Simulation summary

* interfacial P at coincident Mo(110)/Ti(0001), lowest-energy site, 1 solute per 1.05 nm², 15:14 coincidence of surface cells, 0.4° rotation, Ti strained 1.4% and -0.6%: DFT-r2SCAN (remark: an idealized interface, with no sites tried inside the Ti; the partner has distorted) shortest P-Ti distance from the solute 2.42 Å, shortest P-Mo distance from the solute 2.46 Å, Voronoi volume of the P solute 13.4 Å³